Simulation summary

Task: estimate the PET-OMat-S (machine-learned potential) result for Cs2AgCrCl6 (P-3m1) (+2% [11-20] uniaxial strain).
Answer: energy relative to the unstrained cell 0.586 meV/atom and uniaxial stress, positive in tension 0.293 GPa

Task: estimate the PBEsol result for ScInY2O6 (R3) (remark: doubtful).
Answer: hole mass (harmonic mean over directions) 2.931 m_e

Task: estimate the PBEsol result for Hf3N4 (I-43d).
Answer: static dielectric constant 13.8
Experimentally, Hf3N4 (amorphous) has a static permittivity of 30 (film, grown by atomic layer deposition).

Q: What does Tersoff (force field) give for GeSi2 (Cm) (+1% [100] uniaxial strain)?
A: The volume is 21.0 Å³/atom.

Task: estimate the LDA result for CaHf2O5 (Cmcm) ((001) biaxial strain, ε = -1.5%).
Answer: volume 13.7 Å³/atom

Task: estimate the vdW-DF-cx result for rhombohedral barium titanate (R3m) (-0.5% [0001] uniaxial strain).
Answer: calculated smallest direct gap 2.568 eV
Experiment gives unstrained BaTiO3 (tetragonal, P4mm) a smallest direct gap of 3.05 eV (single crystal, 298 K, from k^2 extrapolation, optical absorption edge).

Task: estimate the PBEsol result for silver antimonate (Pm-3m).
Answer: calculated band gap 0.00 eV
As measured, AgSbO3 (phase not stated) has a band gap of 2.3 eV.

Task: estimate the PBE result for Tl3AsSe2S (Cm) (+1.6% [001] uniaxial strain).
Answer: lowest optical phonon at the zone centre (negative if imaginary) 23.37 cm⁻¹

Task: estimate the PBEsol result for ordered Ta0.5Nb0.5N (P3m1) (fixed TaWN2 cell).
Answer: calculated band gap 0.00 eV

Q: What does PBEsol give for an ultrathin sheet of CdPb5O6?
A: The mean distance to the nearest neighbour is 2.248 Å, the height between the outermost atoms is 2.490 Å, the lattice constant a is 4.261 Å, the lattice constant b is 11.47 Å and the mean distance from the Pb site to its 4 nearest neighbours is 2.330 Å.

Task: estimate the LDA (VWN) result for Mn2FeCo (P4/mmm) (-2% [001] uniaxial strain).
Answer: net magnetic moment 1.71 μB/atom

Task: estimate the PBE result for Al4SbPAs2 (Pm).
Answer: hole mass (harmonic mean over directions) 0.238 m_e

Task: estimate the PBE+D3(BJ) result for PbH2 (P42/mnm) (at 16 GPa).
Answer: calculated band gap 0.00 eV

Task: estimate the optB88-vdW result for BiVO2Se2 (Cmmm) (on the lattice of BiTaO2Se2).
Answer: density of states within about 0.2 eV of the Fermi level 0.710 states/eV per atom, spin polarisation near the Fermi level 37.08 % and largest spin moment on one atom 0.790 μB

Task: estimate the PBE+D3(BJ) result for CaCdBr4 (P2/m) (-1.5% [001] uniaxial strain).
Answer: static dielectric constant 7.0

Q: What does PET-OMAD-S (machine-learned potential) give for Cs2RbGe3I9 (P-3m1)?
A: The shear modulus (Hill average) is 12.25 GPa, the Young's modulus (Hill average) is 30.26 GPa, the elastic constant C11 is 34.46 GPa, the elastic constant C12 is 8.95 GPa, the elastic constant C13 is 13.67 GPa and the elastic constant C33 is 30.00 GPa.

Q: What does r2SCAN give for Sn2S3Se (P3m1)?
A: The density of states within about 0.2 eV of the Fermi level is 0.305 states/eV per atom.

Task: estimate the MACE-MPA-0+D3(BJ) (machine-learned potential) result for Sr6PbSnO2 (P4/mmm) (-1% uniaxial strain along [100]).
Answer: energy relative to the unstrained cell 0.701 meV/atom and uniaxial stress, positive in tension -0.842 GPa

Q: What does LDA give for dicobalt germanide (Pnma)?
A: The net magnetic moment is 0.15 μB/atom.

Task: estimate the PBE result for alpha-PbO2-type germanium dioxide.
Answer: formation energy -1.58 eV/atom
In experiments on GeO2 (phase not stated), the formation enthalpy is -580 kJ/mol, or -2.004 eV/atom (298 K).

Task: estimate the mBJ result for AlB2N2P (Cm).
Answer: mean electron effective mass 0.61 m_e

Task: estimate the PBE result for TiWCN (R3m) (at 3 GPa).
Answer: volume 10.1 Å³/atom

Task: estimate the PBEsol result for Ti2HfCN2 (I4/mmm).
Answer: lattice constant a 3.101 Å, lattice constant c 12.92 Å, density 8.398 g/cm³ and mean distance to the nearest neighbour 2.110 Å

Q: What does PBEsol give for YRu4Al8 (I4/mmm)?
A: The calculated band gap is 0.00 eV.